At the r2SCAN on HSE06 geometries level, an As–Be defect pair (As_N–Be_Ga) in GaN (charge 0, spin 1/2, about Cs symmetry, nucleus: N with 1 Be at 1.73 Å and 3 Ga at 1.94 to 1.98 Å, 3.02 Å from the atom with the most spin) shows an atomic spin population (Voronoi partitioning) of 0.074 electrons. According to rev-vdW-DF2, an ordered monolayer of the carboxylic acid C12H25NO2 (R-COOH → RCOO* + ½ H2, R = 11-aminoundecyl) on bare Co(0001) (4.76 molecules per nm², 1 per cell) (remark: this kind of calculation missed its lab check; such changes were mostly too negative) has a work function shift relative to the uncoated surface of -2.48 eV. According to DD-PBE0 on HSE06 geometries, an Al–F defect pair (Al_Hf–F_O) in ferroelectric orthorhombic HfO₂ (charge -1, spin 1/2, on the O site with 3 Hf at a mean 2.10 Å, about C1 symmetry, nucleus: Hf with 7 O at 2.05 to 2.23 Å, 3.42 Å from the atom with the most spin) (remark: this charge is never the stable one; the electron may be partly the host's own) has an atomic spin population (Voronoi partitioning) of 0.020 electrons. At the BEEF-vdW on rescaled rev-vdW-DF2 geometries level, a layer of atomic N on the stepped Ru(10-15) surface (9.9 N atoms/nm²) (remark: the same calculation in rev-vdW-DF2 missed its lab check on pure metals; metastable, as a structure with two adatoms bonded lies lower) shows a per-N average adsorption energy relative to gaseous NH₃ minus 3/2 gaseous H₂, negative if exothermic of 0.48 eV. According to LAK on r2SCAN geometries, an O atom (bonded to 2 Ga; 2.69 Å from the defect) at an O vacancy with one H 2.8 Å away (charge -1; as H on metal; the missing O was bonded to 2 Ga and 1 Zn; the metals nearest to the vacant site are Ga at 1.5 Å, Ga at 1.5 Å, Zn at 2.6 Å, Ga at 3.5 Å and Zn at 3.5 Å) in amorphous Ga-Zn oxide (Ga:Zn = 2:1) (remark: such values missed their lab check; a learned potential made the glass; metals trap two of the electrons; the sign means little, as η is near 1) has a ¹⁷O NMR quadrupolar coupling parameter C_Q of -4.97 MHz. According to r2SCAN+rVV10//rev-vdW-DF2, MoCp(CO)2(NO) adsorbed on Mo(321) precovered with 10.8 NH per nm² (1.67 nm² cell) (remark: the same calculation in rev-vdW-DF2 missed its lab check on clean surfaces; the surface itself rearranges; an adsorbed state may be short-lived; it may split as it lands) has an adsorption energy ΔE_ads (exothermic negative) of -2.05 eV. At the r2SCAN level, substitutional P on the Nb site in amorphous Ni₆₀Nb₄₀ (averaged over sites) (remark: this method missed its lab check; a learned potential made the glass; some hops differ from the host atom's; only 1 site gave a value; sites were chosen for an easy hop of the host's atom) shows a difference in vacancy-mediated diffusion activation energy from Nb self-diffusion, taken as barrier difference less vacancy binding energy of -0.64 eV. According to HSE06-D3//r2SCAN+rVV10, the SnCl₄/monoclinic ZrO₂(-111) adsorption system, bare surface (molecular adsorbate, areal density 0.75 nm⁻²) (remark: not checked against measurements) has an adsorbate binding energy Eb (more negative = stronger binding) of -2.94 eV. According to transition-state theory on ωB97M-V//r2SCAN+rVV10, the reaction N-H* + VO(OiPr)3 → N-VO(OiPr)2* + iPrOH (first ligand exchange) on β-Si3N4(0001) with 6.0 NH2 and 6.0 NH per nm² (1.50 nm² cell) (remark: r2SCAN+rVV10 missed its lab check on barriers) has a log10 of the rate constant in s⁻¹ from the adsorbed state at 100 °C of -1.8, a log10 of the rate constant in s⁻¹ from the adsorbed state at 200 °C of 1.2, a log10 of the rate constant in s⁻¹ from the adsorbed state at 300 °C of 3.2 and a log10 of the rate constant in s⁻¹ from the adsorbed state at 400 °C of 4.5. According to r2SCAN+rVV10//rev-vdW-DF2, BH₂OC(CH₃)(CHC(CH₃)(O))* on Rh(100) (remark: the same calculation in rev-vdW-DF2 missed its lab check; a lower, chelated state may have been missed; some starts fell apart, so it may be short-lived) has an adsorption energy ΔE_ads (exothermic negative) of -2.76 eV and a ΔEf [BH₃(g)/H₂O(g)/CH₄(g)/H₂(g) reference] of 1.49 eV. At the r2SCAN+rVV10 level, polar orthorhombic HfO₂ (space group Pca2_1) with 3.12% of the cations replaced by Sc and 3.12% by V (zero pressure, one Hf₃₀ScVO₆₄ SQS) (remark: not checked against measurements) shows a VRH bulk modulus of 205 GPa and a GH of 112 GPa. At the PBEsol on HSE06 geometries level, a C–Mg defect pair (C_N–Mg_Al) in AlN (charge +1, spin 1/2, about C1 symmetry, nucleus: C with 1 N at 1.59 Å, 3 Al at 1.93 to 2.25 Å and 1 Mg at 2.37 Å, part of the defect and with the most spin) (remark: this charge is never the stable one) shows a ¹³C Fermi contact term a of 49.5 MHz, a dipolar ¹³C hyperfine coupling constant T (A∥ = a_iso + 2T) of 55.2 MHz and an atomic spin population (Voronoi partitioning) of 0.598 electrons. According to PBEsol on r2SCAN geometries, an additional antimony atom in the amorphous W₆₄B₂₀N₁₆ matrix (initially placed in the largest voids and relaxed, averaged over sites) (remark: not checked against measurements; a learned potential made the glass; the glass settled further at some sites) has an E_sol vs. bulk Sb of 2.04 eV. According to r2SCAN+rVV10, α-quartz SiO₂(0001), F coverage 9.7 nm⁻², following replacement of 0.7 O nm⁻² with 2 F per replaced O (surface unit cell of 1.44 nm²) has a mean net atomic charge (Bader) of added F with 1 Si neighbors of -0.86 e and a r(F-Si), average bond length for added F atoms bonded to 1 Si of 1.568 Å. According to rev-vdW-DF2, the surface reaction CHNC(a) → CH(a) + CN(a) on (Sc,Si)-terminated ScSi(010) in the c < a < b axis convention has a N-C bond length in the transition state (breaking bond) of 1.84 Å, a ν‡ (magnitude of the imaginary frequency, fixed slab) of 549 1/cm, a Bader charge on the adsorbate in the transition state (net) of -1.75 e and a zero-point energy correction to the forward activation energy of -0.06 eV. According to rev-vdW-DF2 on r2SCAN+rVV10 geometries, one triplet O2 molecule in amorphous phase of Hf₂Si₂O₅N₂ (at one cell's bottleneck, in a ring of 2 Hf, 4 Si, 2 N and 4 O atoms, centred 1.84 Å from the nearest atom of the undisturbed glass, closest contact O to O 2.32 Å) (remark: not checked against measurements; a learned potential made the glass; the search can miss sites where the gas takes an electron or reacts; for the intact gas, which may also react with the glass; the gas is partly an ion, which semilocal DFT favours; some of the gas's spin passes to the glass) has a diffusion barrier (highest point on the lowest-barrier path through the glass, relative to the lowest-energy site) of 2.32 eV. According to harmonic transition-state theory on r2SCAN+rVV10//rev-vdW-DF2, the reaction Al(CH3CH(CH2)CH3)2(dmap)* → Al(CH3CH(CH2)CH3)(dmap)* + CH3CH(CH2)CH3* on Al/Cu-terminated η2-CuAl(001) (axes b < c < a) (dmap: 1-dimethylamino-2-propoxide) (remark: the same calculation in rev-vdW-DF2 missed its lab check on barriers) has a base-10 logarithm of the forward reaction rate constant in s⁻¹ at 200 °C of 9.6, a base-10 logarithm of the forward reaction rate constant in s⁻¹ at 300 °C of 10.1, a base-10 logarithm of the forward reaction rate constant in s⁻¹ at 400 °C of 10.5, a log10 of the reverse rate constant in s⁻¹ at 300 °C, per site at unit coverages of 8.0 and a log10 of the reactive sticking coefficient at 300 °C of 0.0. According to r2SCAN+rVV10, the band of the O-H stretch of OH bonded to Ga and In (one mode per cell) at the reacting site after the step O-H* + O-AlCl2* → (O)2AlCl* + HCl (earlier: AlCl3 monomer binds at O-H and loses Cl as HCl) on amorphous InGaZnO₄ with 6.9 OH/nm² (1.2 nm² supercell) (remark: such values missed their lab check in r2SCAN+rVV10; one small patch, and a learned potential made the glass; other bonds also changed, which the equation doesn't show; the product may have lower forms) has a harmonic frequency of 3805 1/cm, a Morse-estimated fundamental ν01 of 3618 1/cm and a harmonic wavenumber ν̃ of the deuterated analogue (D instead of H) of 2771 1/cm. At the LAK ΔSCF on r2SCAN geometries level, a Ti atom (bonded to 1 O at 1.96 Å, 5 N at 2.02 to 2.35 Å and 1 F at 2.08 Å; bonded to the added F; in the electrode's outer plane) at F on O's site (2.0 Å into the monoclinic ZrO2(010) from the electrode's outer plane) in a stack of monoclinic ZrO2(010) between TiN(001) electrodes with 5.5 more O per nm² (remark: atoms' shifts narrowly missed their lab check; one small model of the interface) shows a ΔEB(Ti 2p) relative to the same atom in the defect-free system of -0.26 eV. According to HSE06, a C–Cd defect pair (C_P–Cd_In) in InP (charge -1, spin 1/2, about C3v symmetry, nucleus: In with 4 P at 2.55 to 2.56 Å, 4.68 Å from the atom with the most spin, mean of 3 alike) (remark: the isotropic part lacks core polarization) has a Fermi contact hyperfine parameter a of ¹¹⁵In of -14.9 MHz and a b(¹¹⁵In) (A∥ = a + 2b) of -0.37 MHz. At the RPBE//rev-vdW-DF2 level, the dissociation step Al(CH₂CHCH₂)(N(CH₃)₂)(ad) → Al(CH₂CHCH₂)(ad) + N(CH₃)₂(ad) on the Al-terminated Ni₂Al₃(10-11) slab (remark: this method puts whole depositions too far uphill) shows a ΔE of reaction with adsorbates at infinite separation of 0.09 eV. According to RPBE, Si_2O≡Si dangling bond near the Si(001)/SiO₂ interface (1.2 Å into the Si from interface 1, total charge 0, reaction: Si-H + NH3 → Si-NH2 + H2) (remark: one path at one site in one model; not checked against measurements) has an initial-state energy EIS referenced to the isolated neutral passivated dangling bond and NH₃(g) of 0.27 eV, a relative energy of the transition structure (zero: neutral passivated defect alone + gaseous NH₃) of 1.27 eV and a final-state energy minus the summed energies of the separate neutral passivated site and gas-phase NH₃ molecule of 0.44 eV. According to PBEsol, a B–Li defect pair (B_Ge–Liᵢ) in Ge (at the measured lattice, charge 0, C3v symmetry, local vibrational mode: the 3rd highest of 4, 2-fold degenerate) (remark: may depend on the cell's size and k-points) has a harmonic vibrational frequency of 378 1/cm. According to a mean-field microkinetic model on RPBE//rev-vdW-DF2 (worse than guessing on published processes), thermal ALD of Ni₂Si on the Ni-terminated (100) face of δ-Ni₂Si (b axis shortest, c axis longest) with Ni(CO)₄ in the first half-cycle and SiH₄ in the second (doses: 10 Pa for 2 s then 100 Pa for 10 s, with 5 s purges) (remark: this model missed its lab check; growth from the precursor alone may be false; the model has no sink for the precursor's carbon, so any that stays limits growth; saturation is unsure, as dense layers rebuild the surface; unlimited, CVD-like growth from an endless supply of gas, off the film's composition, with solid C favoured) has a net Ni gain per ALD cycle at a substrate temperature of 200 °C of 1700 atoms/nm², a net Si gain per ALD cycle at a substrate temperature of 200 °C of 3500 atoms/nm² and a net Ni gain per ALD cycle at a substrate temperature of 300 °C of 28000 atoms/nm².